HSE06 gives ordered Hf0.5Ti0.5Nb4 in Cmmm a DOS within ~0.2 eV of E_F of 1.177 states/eV per atom.